1. otherwise H-covered InN(0001), reaction H2(g) + Cl* → H* + HCl(g) (exchange with a surface group; the molecule's H atom bonds to the surface group's Cl atom, and the rest of the molecule stays on the surface) at a surface In atom, H on three top atoms in four, a neighbouring In bears H, 1.30 nm² cell: rev-vdW-DF2//r2SCAN+rVV10 (remark: not checked against measurements) ΔE_ads before reaction (negative if bound) -0.15 eV, energy of the separated products relative to the separated reactants 1.29 eV
2. Si(100)-(2×1), with one H on each dimer atom, etch step I2(g) → I (held as an anion, near the surface but with no covalent bond to it) + I (on a further Si), with the surface's Si-Si parted, and Si-H formed (the first reaction of I2 near the Si-Si back bond of (*Si)SiI3; once the site has reacted with 2 HI), 1.18 nm² cell: HSE06-D3(BJ)//r2SCAN+rVV10 (remark: not checked against measurements) energy of adsorption before reaction (negative = favourable) -0.67 eV, ΔE (separated reactants → product) -0.20 eV
3. Ge(100)-(2×1)-H with singly H-terminated dimer atoms, reaction Ge-H* + ZrCl4 → Ge-ZrCl3* + HCl (ligand exchange on a hydrogen-ended surface), periodic surface cell, 1.28 nm²: r2SCAN+rVV10 (remark: not checked against measurements) ΔE_ads before reaction (negative if bound) -0.57 eV, energy of the separated products relative to the separated reactants 1.08 eV, E_rxn with the gaseous product still adsorbed, relative to the separated reactants 0.65 eV, E_des (product) 0.43 eV
4. hydroxylated α-cristobalite SiO2(101) with 4.9 single silanols per nm², reaction Ni(CO)4 → Ni(CO)3* + CO (neutral ligand's displacement), periodic surface cell, 1.63 nm²: r2SCAN+rVV10 (remark: not checked against measurements) ΔE_ads before reaction (negative if bound) -0.50 eV, energy of the separated products relative to the separated reactants 0.86 eV, E_rxn at the most stable site found (separated products vs. separated reactants) 0.69 eV, E_rxn with the gaseous product still adsorbed, relative to the separated reactants 0.67 eV, E_des (product) 0.20 eV
5. LiF(100), ligand transfer F* + Si(CH3)4 → CH3* + SiF(CH3)3, which hands CH3 to a top Li atom (originally bonded to 5 F), 1.18 nm^2 surface supercell: RPBE//r2SCAN+rVV10 (remark: not checked against measurements) adsorption energy of the reactant in the initial state, negative when bound 0.20 eV, ΔE (separated reactants → separated products) 2.03 eV, energy change from the separated reactants to the products as adsorbed, desorption not included 3.31 eV
6. β-Si3N4(0001) terminated with 6.0 NH2 and 6.0 NH groups per nm², reaction N-H* + AlH3(NEtMe2) → N-AlH2(NEtMe2)* + H2 (first ligand exchange), slab area 1.50 nm² per cell: HSE06-D3(BJ)//r2SCAN+rVV10 with a CCSD(T) cluster correction (remark: not checked against measurements) pre-reaction adsorption energy (negative = energetically favorable) -0.84 eV, reaction energy with reactants and products at infinite separation -1.17 eV, net energy change for adsorption plus surface reaction, starting from separated reactants and excluding product desorption -0.92 eV
7. adsorbate-free hexagonal La2O3(0001), etch step CHF3(g) → CHF2 (on 1 La and 1 O) + F (on 3 La), with the surface's La-O formed (CHF3 breaking its C-F bond), supercell cross-section 1.20 nm²: r2SCAN+rVV10 (remark: not checked against measurements) energy of adsorption before reaction (negative = favourable) -0.39 eV, ΔE (separated reactants → product) -2.04 eV
8. bare monoclinic HfO2(-111), ligand transfer O* + SOF2 → O-SOF* + F*, which hands F to a top Hf atom (originally bonded to 6 O), 1.31 nm² cell: HSE06-D3(BJ)//r2SCAN+rVV10 (remark: not checked against measurements) adsorption energy of the reactant in the initial state, negative when bound -1.02 eV, ΔE_rxn (separated reactants → product) -2.70 eV